First-principles data

AlCo2MnSc2 (C2/m) / r2SCAN (remark: doubtful: it includes the strain energy of another functional's geometry) / energy relative to the composition-weighted average of Sc2Mn3Al and Sc2Co3Al in their R-3m forms: -136.0 meV per atom